| Crystal | Symmetry | Case | Theory | Bandwidth W of the frontier d band [eV] | Largest transfer integral within the frontier d-band manifold [eV] | Electronic dimensionality from the connectivity of the dominant hopping integrals | on-site energy spread within the frontier d manifold [eV] |
|---|---|---|---|---|---|---|---|
| CrVO5 | P4/n | bands: r2scan | DFT (r2SCAN) | 1.00 | 0.112 | 2 | 0.00 |